Task: estimate the DFT-r2SCAN result for the Ti-Y pair (Ti_Hf–Y_Hf) in monoclinic hafnium(IV) oxide (P21/c, No. 14) (charge-state-specific ground-state geometry) (remark: the pair may not be bound; the supercell may bias an open shell's anisotropy; not checked against measurements).
Answer: biaxial strain coefficient of the formation energy ((001) plane, tensile strain positive) in charge state -2, Fermi energy at the valence-band maximum -138 meV/% and ∂E_form/∂ε for [100] uniaxial loading with free lateral relaxation, tensile strain positive, charge -2, Fermi energy at the VBM -110 meV/%

Q: What does DFT-r2SCAN give for a Re dopant on an Al site (Re_Al) in α-aluminum(III) oxide (R-3c, No. 167) (charge-state-specific ground-state geometry) (remark: the supercell may bias an open shell's anisotropy; not checked against measurements)?
A: The biaxial strain coefficient of the formation energy ((001) plane, tensile strain positive) in charge state -1, Fermi energy at the valence-band maximum is -361 meV/%, the strain sensitivity of the defect formation energy under [100] uniaxial tensile stress, signed minimum over orientations (q = -1, Fermi level at VBM) is -133 meV/% and the maximum strain derivative of the defect formation energy over orientations, uniaxial tension along [100], charge state -1, Fermi level at the VBM is -122 meV/%.

Task: estimate the DFT-r2SCAN result for the Mg-F pair (Mg_Si–F_i) in low quartz (silicon(IV) oxide) (charge-state-specific ground-state geometry) (remark: the supercell may bias an open shell's anisotropy; not checked against measurements).
Answer: biaxial strain coefficient of the formation energy ((001) plane, tensile strain positive) in charge state -2, Fermi energy at the valence-band maximum -101 meV/%, strain sensitivity of the defect formation energy under [100] uniaxial tensile stress, signed minimum over orientations (q = -2, Fermi level at VBM) -78 meV/% and maximum strain derivative of the defect formation energy over orientations, uniaxial tension along [100], charge state -2, Fermi level at the VBM -21 meV/%